We ran r2SCAN+rVV10 on a zero-bias junction of FE Hf0.5Zr0.5O2(001) (Pca2_1) with Ti-terminated TiN(111) on both sides (8 cation planes thick, ordered alloy, rock-salt TiN strained to fit the film, single domain, polarization counted from cubic fluorite, with Al in place of all the outermost cations and 1/2 O removed for each outermost cation at its top interface, polarized toward the top interface, planes counted from the interface that the polarization points away from) (remark: not checked against measurements; an interface reacted) and found that its layer-projected DOS at the Fermi energy, cation layer 7 is 0.023 per eV per cation and its layer-projected DOS at the Fermi energy, cation layer 8 is 0.034 per eV per cation.
When a shorted capacitor of wurtzite Al0.67Sc0.33N (0001) on Pt(111) and under Zr-ended ZrN(111) (8 cation planes thick, ordered alloy with zigzag chains of the rarer cation, fcc Pt and rock-salt ZrN strained to fit the film, abrupt single-domain model, polarized toward the top interface, planes counted from the interface that the polarization points away from) is calculated with r2SCAN+rVV10 (remark: not checked against measurements), the layer-projected DOS at the Fermi energy, cation layer 7 is 0.0016 per eV per cation and the layer-projected DOS at the Fermi energy, cation layer 8 is 0.0078 per eV per cation.
We ran r2SCAN+rVV10 on a zero-bias junction of FE HfO2(001) (Pca2_1) with Ti-terminated TiC(111) on both sides (8 cation planes thick, rock-salt TiC strained to fit the film, abrupt single-domain model, polarization counted from cubic fluorite, planes counted from the interface that the polarization points away from) (remark: not checked against measurements; the film became distorted at an interface) and found that its layer-projected DOS at the Fermi energy, cation layer 7 is 0.066 per eV per cation and its layer-projected DOS at the Fermi energy, cation layer 8 is 0.36 per eV per cation.
We ran r2SCAN+rVV10 on a shorted capacitor of wurtzite AlN (0001) on Pt(111) and under Ti-ended TiN(111) (8 cation planes thick, fcc Pt and rock-salt TiN strained to fit the film, abrupt single-domain model, polarized toward the top interface, planes counted from the interface that the polarization points away from) (remark: not checked against measurements; an electrode reconstructed) and found that its layer-projected DOS at the Fermi energy, cation layer 7 is 0.0012 per eV per cation and its layer-projected DOS at the Fermi energy, cation layer 8 is 0.0044 per eV per cation.
When a shorted capacitor of wurtzite Al0.67Sc0.33N (0001) on Mo(110) and under Ti-ended TiN(111) (8 cation planes thick, ordered alloy with zigzag chains of the rarer cation, bcc Mo and rock-salt TiN strained to fit the film, abrupt single-domain model, polarized toward the top interface, planes counted from the interface that the polarization points away from) is calculated with r2SCAN+rVV10 (remark: not checked against measurements; the top electrode is strained by up to 5.6%), the layer-projected DOS at the Fermi energy, cation layer 7 is 0.0072 per eV per cation and the layer-projected DOS at the Fermi energy, cation layer 8 is 0.025 per eV per cation.
We ran r2SCAN+rVV10 on a shorted capacitor of wurtzite Ga0.67Sc0.33N (0001) between Hf(0001) electrodes (8 cation planes thick, ordered alloy with zigzag chains of the rarer cation, hcp Hf strained to fit the film, single domain, planes counted from the interface that the polarization points away from) (remark: not checked against measurements; an interface reacted) and found that its layer-projected DOS at the Fermi energy, cation layer 7 is 0.088 per eV per cation and its layer-projected DOS at the Fermi energy, cation layer 8 is 0.28 per eV per cation.
We ran r2SCAN+rVV10 on a wurtzite Al0.86Sc0.14N(0001) film sandwiched between two Rh(111) electrodes under short-circuit boundary conditions (8 cation planes thick, ordered alloy with zigzag chains of the rarer cation, fcc Rh strained to fit the film, abrupt single-domain model, planes counted from the interface that the polarization points away from) (remark: not checked against measurements) and found that its layer-projected DOS at the Fermi energy, cation layer 7 is 0.0087 per eV per cation and its layer-projected DOS at the Fermi energy, cation layer 8 is 0.025 per eV per cation.
We ran r2SCAN+rVV10 on an MFM capacitor at 0 V (ferroelectric: tetragonal P4mm BaTiO3 (001), both electrodes: Cr (001)) (16 cation planes thick, ending in TiO2 below and BaO above, bcc Cr strained to fit the film, abrupt single-domain model, polarized away from the top interface, planes counted from the interface that the polarization points away from) (remark: not checked against measurements) and found that its layer-projected DOS at the Fermi energy, cation layer 7 is 0.0032 per eV per cation, its layer-projected DOS at the Fermi energy, cation layer 8 is 0.19 per eV per cation, its layer-projected DOS at the Fermi energy, cation layer 9 is 0.0023 per eV per cation, its layer-projected DOS at the Fermi energy, cation layer 10 is 0.17 per eV per cation, its layer-projected DOS at the Fermi energy, cation layer 11 is 0.0022 per eV per cation and its layer-projected DOS at the Fermi energy, cation layer 12 is 0.19 per eV per cation.